Simulation summary

- rhombohedral RhCuAl<sub>4</sub> (R-3m): DFT-r2SCAN phonon-limited basal-plane resistivity at room temperature 8.547 μΩ·cm, c-axis resistivity due to electron-phonon scattering at room temperature 11.03 μΩ·cm, λ 0.391, electronic mean free path at room temperature 11.68 nm
- hexagonal W<sub>4</sub>GaC<sub>2</sub>As (P-6m2): SOGGA enthalpy of formation 0.1 eV atom⁻¹
- trigonal ordered Hg<sub>0.5</sub>Zn<sub>0.5</sub>Se (P3m1): PET-OMAD-S (machine-learned potential) lowest ω<sub>opt</sub>(Γ) (< 0 if imaginary) 19.82 cm^-1
- tetragonal Zr<sub>2</sub>RuIn (P4/mmm): DFT-PBEsol (remark: without LO-TO splitting) highest-frequency Γ mode without LO–TO splitting 210 cm^-1